Computed values

We ran HSE06 on Y incorporated on the Al sublattice complexed with Y incorporated on the Al sublattice in α-Al2O3 (space group R-3c) (charge +2, spin 1, about C1 symmetry, nucleus: Al with 6 O at 1.83 to 1.98 Å, 1.87 Å from the atom with the most spin) (remark: the isotropic part lacks core polarization) and found that its aluminum-27 A-tensor principal value closest to zero is -8.70 MHz, its ²⁷Al principal hyperfine constant A_ii (middle in magnitude) is -9.88 MHz and its aluminum-27 A-tensor principal value with the largest magnitude is -10.1 MHz. We ran HSE06 on Ge incorporated on the Al sublattice complexed with a N vacancy defect in AlN (charge -1, spin 1/2, about Cs symmetry, nucleus: Al with 4 N at 1.86 to 1.90 Å, 5.27 Å from the atom with the most spin, mean of 2 alike) (remark: this charge is never the stable one; rough, as it's sensitive to the k-mesh; the isotropic part lacks core polarization) and found that its aluminum-27 A-tensor principal value closest to zero is 13.2 MHz, its ²⁷Al principal hyperfine constant A_ii (middle in magnitude) is 13.3 MHz and its aluminum-27 A-tensor principal value with the largest magnitude is 17.9 MHz.